YbCdPb (P63mc, hexagonal)
functional: DFT-r2SCAN
r2SCAN square-wire resistivity ρ (w = 8 nm, T = 300 K): 69.2 μΩ-cm

Pt2CuIn (P4/mmm, tetragonal)
functional: DFT-r2SCAN
r2SCAN square-wire resistivity ρ (w = 8 nm, T = 300 K): 16.5 μΩ-cm

Th3Si5H (P-62m, hexagonal)
functional: DFT-r2SCAN
r2SCAN square-wire resistivity ρ (w = 8 nm, T = 300 K): 84.4 μΩ-cm

ThP (Fm-3m)
functional: DFT-r2SCAN
r2SCAN square-wire resistivity ρ (w = 8 nm, T = 300 K): 23.6 μΩ-cm

LiIr (P63/mmc, hexagonal)
functional: DFT-r2SCAN
r2SCAN square-wire resistivity ρ (w = 8 nm, T = 300 K): 10.6 μΩ-cm

Sc2AsSe (P63/mmc, hexagonal)
functional: DFT-r2SCAN
r2SCAN square-wire resistivity ρ (w = 8 nm, T = 300 K): 32.0 μΩ-cm
electron–phonon resistivity ρ_e-ph at 300 K times mass density: 131.2 μΩ cm g/cm³

ThSnS (P4/nmm, tetragonal)
functional: DFT-r2SCAN
r2SCAN square-wire resistivity ρ (w = 8 nm, T = 300 K): 31.7 μΩ-cm

YNi2GeP (I4mm, tetragonal)
functional: DFT-r2SCAN
r2SCAN square-wire resistivity ρ (w = 8 nm, T = 300 K): 19.6 μΩ-cm